Calculated properties

| compound | case | functional | result |
|---|---|---|---|
| complex of TaH3(CH3O)2 with SiH3OCH3 formed when TaH2(CH3O)3 and SiH4 exchange ligands in the gas phase | singlet | ωB97X-D3(BJ) | Si-O distance (bond that the reaction forms) 1.69 Å; Si-O Mayer bond order (bond that the reaction forms) 0.90 |
| transition state 2 of the SiF3-OSiH3 + OH⁻ reaction in aqueous solution (Si–O scission, cluster model of SiO2) | 6 further explicit waters, etchant at 1 mol/L, associative path; at this point: Si-O forms | B3LYP-D4/C-PCM | Si-O distance (bond to the leaving group) 1.697 Å; magnitude of the imaginary frequency 89 cm-1; Si-O distance (forming bond) 2.688 Å; angle between the forming bond and the bond to the leaving group 77 degrees |
| third intermediate in the aqueous cleavage of the Si-O bond of SiF3-OSn(OH)3 (a cluster model of a silicate of Sn) by F⁻ | 3 further explicit waters, etchant at 1 mol/L, associative path; at this point: adduct | B3LYP-D4/C-PCM | Si-O distance (bond to the leaving group) 1.817 Å |
| the second transition state in the aqueous cleavage of the Si-O bond of Si(OSiH3)F2-OSiH3 (a cluster model of SiO2) by acid hydrolysis with H3O⁺ | 2 further explicit waters, etchant at 1 mol/L, associative path; at this point: H transfer | B3LYP-D4/C-PCM | Si-O distance (bond to the leaving group) 1.613 Å; magnitude of the imaginary frequency 318 cm-1 |
| the first transition state in the aqueous cleavage of the Si-O bond of Si(NH2)2(OH)-OSiH3 (a cluster model of silicon oxynitride) by water (helped by NH3) | 3 further explicit waters, etchant at 1 mol/L, associative path; at this point: Si-O forms and H transfer | B3LYP-D4/C-PCM | Si-O distance (bond to the leaving group) 1.649 Å; magnitude of the imaginary frequency 142 cm-1; Si-O distance (forming bond) 2.361 Å; angle between the forming bond and the bond to the leaving group 82 degrees |
| first intermediate in the aqueous cleavage of the Si-O bond of Si(CH3)(OH)2-OSi(OH)3 (a cluster model of a low-k organosilicate) by HF with HCl | 3 further explicit waters, etchant at 1 mol/L, its parts already together, associative path; at this point: adduct | B3LYP-D4/C-PCM | Si-O distance (bond to the leaving group) 1.647 Å; Si-F distance (new bond) 1.748 Å; angle between the new bond and the bond to the leaving group 93 degrees |
| third intermediate in the aqueous cleavage of the Si-O bond of SiF3-OSi(OH)3 (a cluster model of SiO2) by water (helped by F⁻) | 3 further explicit waters, etchant at 1 mol/L, associative path; at this point: adduct | B3LYP-D4/C-PCM | Si-O distance (bond to the leaving group) 1.979 Å |
| fourth transition state in the aqueous cleavage of the Si-O bond of Si(OH)2F-OH by acid hydrolysis with H3O⁺ | 3 further explicit waters, etchant at 1 mol/L, associative path; at this point: Si-O breaks | B3LYP-D4/C-PCM | Si-O distance (bond to the leaving group) 2.322 Å; magnitude of the imaginary frequency 129 cm-1 |
| first transition state in the aqueous cleavage of the Si-O bond of Si(CH3)(OH)2-OSi(OH)3 (a cluster model of a low-k organosilicate) by OH⁻ with N(CH3)4⁺ | 3 further explicit waters, etchant at 1 mol/L, its parts already together, associative path; at this point: Si-O forms | B3LYP-D4/C-PCM | Si-O distance (bond to the leaving group) 1.640 Å; magnitude of the imaginary frequency 190 cm-1; Si-O distance (forming bond) 2.354 Å; angle between the forming bond and the bond to the leaving group 81 degrees |
| fifth transition state in the aqueous cleavage of the Si-O bond of SiF3-OSiH3 (a cluster model of SiO2) by OH⁻ | 4 further explicit waters, etchant at 1 mol/L, associative path; at this point: Si-O breaks | B3LYP-D4/C-PCM | Si-O distance (bond to the leaving group) 2.334 Å; magnitude of the imaginary frequency 81 cm-1 |
| second intermediate species formed as HF splits the silicon–oxygen bond of Si(OH)3-OSi(OH)2F (a cluster mimicking SiO2) in aqueous solution | 3 further explicit waters, etchant at 1 mol/L, associative path; at this point: adduct | B3LYP-D4/C-PCM | Si-O distance (bond to the leaving group) 1.898 Å; Si-F distance (new bond) 1.696 Å; angle between the new bond and the bond to the leaving group 179 degrees |
| second transition state in the aqueous cleavage of the Si-O bond of Si(OH)2-O in the ring Si(OH)2O(SiH2O) (a cluster model of strained SiO2) by water (helped by NH3) | 3 further explicit waters, etchant at 1 mol/L, associative path; at this point: Si-O breaks | B3LYP-D4/C-PCM | Si-O distance (bond to the leaving group) 2.072 Å; magnitude of the imaginary frequency 112 cm-1 |
| the first transition state in the aqueous cleavage of the Si-O bond of Si(NH2)(OH)2-OSiH3 (a cluster model of silicon oxynitride) by OH⁻ with N(CH3)4⁺ | 3 further explicit waters, etchant at 1 mol/L, its parts already together, associative path; at this point: Si-O forms | B3LYP-D4/C-PCM | Si-O distance (bond to the leaving group) 1.673 Å; magnitude of the imaginary frequency 171 cm-1; Si-O distance (forming bond) 2.416 Å; angle between the forming bond and the bond to the leaving group 178 degrees |
| homogeneous gas-phase protolytic reaction between SiHCl3 and CH3C(O)OH producing SiCl3OC(CH3)(O) and H2 | - | ωB97X-D3(BJ) | Si-O distance (new bond in the first product) 1.65 Å; Si-O Mayer bond order (new bond in the first product) 1.18; Hirshfeld charge on the Si in the first product 0.41 e; H-H distance (new bond in the second product) 0.76 Å; H-H Mayer bond order (new bond in the second product) 1.00 |
| first transition state of Si-O bond breaking in the wet etching of SiO2 by aqueous HF2⁻ (cluster model Si(OSiH3)F2-OSiH3) | 6 further explicit waters, etchant at 1 mol/L, associative path; at this point: Si-F forms | B3LYP-D4/C-PCM | Si-O distance (bond to the leaving group) 1.609 Å; magnitude of the imaginary frequency 123 cm-1; Si-F distance (forming bond) 2.377 Å; angle between the forming bond and the bond to the leaving group 80 degrees |
| the second transition state in the aqueous cleavage of the Si-O bond of SiF3-OHf(OH)3 (a cluster model of a silicate of Hf) by water (helped by H3PO4) | 3 further explicit waters, etchant at 1 mol/L, associative path; at this point: H transfer | B3LYP-D4/C-PCM | Si-O distance (bond to the leaving group) 1.664 Å; magnitude of the imaginary frequency 686 cm-1 |
| intermediate of the Si(OH)3-OSi(OH)3 + H3PO4 reaction (SiO2 cluster model, Si–O cleavage, in water) | no further explicit waters, etchant at 1 mol/L, associative path; at this point: adduct | B3LYP-D4/C-PCM | Si-O distance (bond to the leaving group) 2.061 Å |
| third transition state in the aqueous cleavage of the Si-O bond of Si(NH2)3-OSiH3 (a cluster model of silicon oxynitride) by HF2⁻ with NH4⁺ | 3 further explicit waters, etchant at 1 mol/L, its parts already together, associative path; at this point: Si-O forms and H transfer | B3LYP-D4/C-PCM | Si-O distance (bond to the leaving group) 1.681 Å; magnitude of the imaginary frequency 83 cm-1; Si-O distance (forming bond) 2.655 Å; angle between the forming bond and the bond to the leaving group 79 degrees |
| fourth transition state in the aqueous cleavage of the Si-O bond of SiF3-OHf(OH)3 (a cluster model of a silicate of Hf) by water | 3 further explicit waters, in pure water, associative path; at this point: H transfer | B3LYP-D4/C-PCM | Si-O distance (bond to the leaving group) 1.844 Å; magnitude of the imaginary frequency 534 cm-1 |
| the first intermediate in the aqueous cleavage of the Si-O bond of Si(OH)2-O in the ring Si(OH)2O(SiH2O)4 (a cluster model of SiO2) by H3PO4 with H3O⁺ | 3 further explicit waters, etchant at 1 mol/L, its parts already together, associative path; at this point: adduct | B3LYP-D4/C-PCM | Si-O distance (bond to the leaving group) 1.771 Å |